crystal  case  theory  remark  E<sub>a</sub> for desorption of the gaseous product (Arrhenius, 250 °C) [eV]  decadic logarithm of the rate constant for release of the gaseous product from the surface in s⁻¹ at 250 °C
non-crystalline SiO<sub>2</sub> with 4.1 surface OH groups per square nanometer  reaction C3H9OSi* + H* → C3H10OSi at a full inhibitor layer of (dimethylamino)trimethylsilane (bound by SiMe3(NMe2) + H* → SiC3H9* + C2H7N; 2.8 per nm²), 1.45 nm² cell  transition-state theory on optB88-vdW//r2SCAN+rVV10  r2SCAN+rVV10 missed its lab check on layers' densities and losses; one patch of a glass that a learned potential made; the slab has a lower form; with estimated vibrations  0.73  10.3